Within r²SCAN+Gutzwiller, monoclinic VCrCo₂Si₂ (P2₁/m, No. 11) is found to have a mass enhancement by the Gutzwiller approximation of 1.16.

HfAlC (P1) was studied in r2SCAN, where its energy of formation equals -0.71 eV/atom.

Within r²SCAN+rVV10, RhZrSbSe5 (Pm) is found to have an energy of formation of -0.84 eV/atom.

tetragonal BaTiP₂ (I4̄2d, No. 122) was studied in r2SCAN, where its energy of formation equals -1.04 eV/atom.